Computed values

Rh(111)-supported Pt3 cluster, lowest heaped or upright form by PBEsol → shortest Pt-Pt distance within the cluster 2.46 Å, shortest distance to a surface Rh atom 2.52 Å, net Bader charge on the cluster -0.33 e, net Hirshfeld spin moment on the cluster 0.0 μB, adhesion energy against the free cluster frozen in this shape (positive if bound) 7.34 eV